First-principles data

We ran r2SCAN+rVV10 on a 4-atom Mo cluster on bare TiN(100) (unreacted with the surface) (remark: this method missed its lab check) and found that its energy of the heaped or upright form less the flat-lying form is 2.38 eV.

When a 4-atom Zn cluster on W(110) (unreacted with the surface) is calculated with RPBE (remark: the same calculation in r2SCAN+rVV10 missed its lab check), the energy of the heaped or upright form less the flat-lying form is 0.82 eV.

We ran rev-vdW-DF2 on a 6-atom Al cluster on monolayer MoS2 (unreacted with the surface) (remark: the same calculation in r2SCAN+rVV10 missed its lab check; a larger cell may hold a lower, longer shape) and found that its energy of the heaped or upright form less the flat-lying form is -0.32 eV.

We ran rev-vdW-DF2 on a 3-atom Ti cluster on graphene (unreacted with the surface) (remark: the same calculation in r2SCAN+rVV10 missed its lab check) and found that its energy of the heaped or upright form less the flat-lying form is 0.86 eV.

We ran PBEsol on 4-atom Bi cluster on the Cu(111) surface (no reaction with the surface) (remark: the same calculation in r2SCAN+rVV10 missed its lab check; a larger cell may hold a lower, longer shape) and found that its energy of the heaped or upright form less the flat-lying form is 2.03 eV.

When a 4-atom Pd cluster on bare α-Al2O3(0001) (unreacted with the surface) is calculated with r2SCAN+rVV10 (remark: this method missed its lab check; the flat form isn't level), the energy of the heaped or upright form less the flat-lying form is 0.28 eV.

When an Ti cluster (n = 5) deposited on α-cristobalite SiO2(101) with 4.9 Q³ (single) silanols per nm² (no reaction with the surface) is calculated with r2SCAN+rVV10 (remark: this method missed its lab check; may include a change of the surface itself; rests on an intact structure that is metastable against reacting with the surface; the flat form isn't level), the energy of the heaped or upright form less the flat-lying form is -0.68 eV.

We ran r2SCAN+rVV10 on Pd_4 on Si(111):CH3, one CH3 per outermost Si atom (no reaction with the surface) (remark: this method missed its lab check; a much lower form may have been missed; rests on an intact structure that is metastable against reacting with the surface; the flat form isn't level) and found that its energy of the heaped or upright form less the flat-lying form is -1.44 eV.

We ran RPBE on the clean distorted cubic TaN(100) surface with an adsorbed Ti_4 cluster (no reaction with the surface) (remark: the same calculation in r2SCAN+rVV10 missed its lab check; rests on an intact structure that is metastable against reacting with the surface; a soft, vacancy-free slab, unlike the real crystal) and found that its energy of the heaped or upright form less the flat-lying form is 2.37 eV.

We ran rev-vdW-DF2 on a 3-atom Ru cluster on monolayer WS2 (unreacted with the surface) (remark: the same calculation in r2SCAN+rVV10 missed its lab check) and found that its energy of the heaped or upright form less the flat-lying form is 0.38 eV.

We ran RPBE on a cluster of 4 aluminum atoms on the ruthenium (0001) surface with a quarter monolayer of oxygen ordered (2×2) in hcp hollow sites (no reaction with the surface) (remark: the same calculation in r2SCAN+rVV10 missed its lab check; a larger cell may hold a lower, longer shape; rests on an intact structure that is metastable against reacting with the surface) and found that its energy of the heaped or upright form less the flat-lying form is 0.69 eV.

When Pt_2 cluster supported on a WSe2 monolayer (no reaction with the surface) is calculated with r2SCAN+rVV10 (remark: this method missed its lab check; the flat form isn't level), the energy of the heaped or upright form less the flat-lying form is 0.17 eV.

When a 4-atom Cu cluster on β-Si3N4(0001) with 6.0 Si-H and 6.0 NH per nm² (no reaction with the surface) is calculated with PBEsol (remark: the same calculation in r2SCAN+rVV10 missed its lab check; rests on an intact structure that is metastable against reacting with the surface; the flat form isn't level), the energy of the heaped or upright form less the flat-lying form is -0.20 eV.

We ran r2SCAN+rVV10 on a 5-atom Pt cluster on bare monoclinic HfO2(-111) (unreacted with the surface) (remark: this method missed its lab check; the flat form isn't level) and found that its energy of the heaped or upright form less the flat-lying form is -0.65 eV.

When a cluster of 5 Ir atoms on the bare RuAl(110) surface (no reaction with the surface) is calculated with PBEsol (remark: the same calculation in r2SCAN+rVV10 missed its lab check; a larger cell may hold a lower, longer shape), the energy of the heaped or upright form less the flat-lying form is 1.01 eV.

We ran r2SCAN+rVV10 on a cluster of 4 Pt atoms on the bare MgO(100) surface (no reaction with the surface) (remark: this method missed its lab check; the flat form isn't level) and found that its energy of the heaped or upright form less the flat-lying form is -1.79 eV.